Calculated properties

Si2Se3 [P-31m] / r2SCAN+rVV10 / reflectance (589 nm): 32.93 % / RI at 589 nm: 3.605 / imaginary part of the refractive index at 589 nm: 0.542 / RI at 193 nm: 1.909 / imaginary part of the refractive index at 193 nm: 2.490
Ti2TaMoS8 [Pmm2] / rev-vdW-DF2 / reflectance (589 nm): 32.18 % / RI at 589 nm: 3.355 / RI at 193 nm: 1.558 / imaginary part of the refractive index at 193 nm: 1.970
HfGaB4 [Immm], on the lattice of AlGaB4 / PBEsol / reflectance (589 nm): 49.27 % / RI at 589 nm: 3.095 / imaginary part of the refractive index at 589 nm: 2.763 / RI at 193 nm: 1.846 / imaginary part of the refractive index at 193 nm: 2.373
Pd12AuPb3 [P4/mmm] / PBEsol / reflectance (589 nm): 64.50 % / RI at 589 nm: 3.088 / imaginary part of the refractive index at 589 nm: 4.253 / imaginary part of the refractive index at 193 nm: 1.701
ordered HgSe0.75S0.25 [P-1] / HSE06+D3(BJ) (remark: doubtful: the cells may differ in a second way, such as a distortion that only some of them made, so their differences needn't come from the stated change) / reflectance (589 nm): 25.65 %
cubic TiS2, +3.38% shear strain between [001] and [110] / rSCAN / reflectance (589 nm): 42.78 % / RI at 589 nm: 2.595 / imaginary part of the refractive index at 589 nm: 2.284 / RI at 193 nm: 1.000 / imaginary part of the refractive index at 193 nm: 1.796 [experiment: unstrained TiS2 (P-3m1): refractive index = 3.7]
K2CuAuCl6 [I4/mmm] / EV93 (remark: doubtful: the result may have an error that comes from the set-up or the analysis) / reflectance (589 nm): 17.19 %
Au6Al [R-3], at 5 GPa / r2SCAN / reflectance (589 nm): 76.36 % / imaginary part of the refractive index at 589 nm: 3.520 / RI at 193 nm: 1.687 / imaginary part of the refractive index at 193 nm: 1.488
1T-TiSe2, -0.75% uniaxial strain along [1-100] / LDA / reflectance (589 nm): 29.07 % / RI at 589 nm: 2.231 / imaginary part of the refractive index at 589 nm: 1.464 / RI at 193 nm: 1.087 / imaginary part of the refractive index at 193 nm: 1.462 [experiment: unstrained TiSe2 (P-3m1): refractive index = 5.92]
ScNiAl2 [Cmcm], +3.6% uniaxial strain along [100], other dimensions held / N12 / reflectance (589 nm): 54.65 % / RI at 589 nm: 2.879 / imaginary part of the refractive index at 589 nm: 3.216 / RI at 193 nm: 0.978 / imaginary part of the refractive index at 193 nm: 2.383
Ti6Al2O [P-3m1] / r2SCAN / reflectance (589 nm): 54.85 % / RI at 589 nm: 3.068 / imaginary part of the refractive index at 589 nm: 3.261 / RI at 193 nm: 1.555 / imaginary part of the refractive index at 193 nm: 1.763
Ti3Rh2Cu2Al [Pmm2], +0.8% biaxial strain in the (001) plane / r2SCAN / reflectance (589 nm): 52.48 % / RI at 589 nm: 3.200 / imaginary part of the refractive index at 589 nm: 3.049 / RI at 193 nm: 1.247 / imaginary part of the refractive index at 193 nm: 2.125